Calculated properties

Formula & System & Functional & Isotropic hyperfine constant a of the ¹H nucleus [MHz] & ¹H dipolar hyperfine coupling T (A∥ = a$_{iso}$ + 2T) [MHz] & Local spin population from Voronoi analysis [electrons] \\
\hline
zircon-type ZrSiO$_{4}$ & nearest-neighbor $\mathrm{F_{O}}$–$\mathrm{H_{i}}$ pair, charge -1, spin 1/2, about C1 symmetry, nucleus: H with 1 Si at 1.46 Å, part of the defect, 2.7 Å from the atom with the most spin & PBEsol on HSE06 geometries & -5.61 & 4.41 & 0.041 \\